{"compound": "amorphous Ga2O3", "system": "Ga atom (bonded to 6 O at 1.89 to 2.17 Å), quenched, defect-free, sample ID 2", "method": "LAK on r2SCAN geometries", "remark": "such values missed their lab check; a learned potential made the glass", "⁷¹Ga QCC (C_Q) [MHz]": -11.9}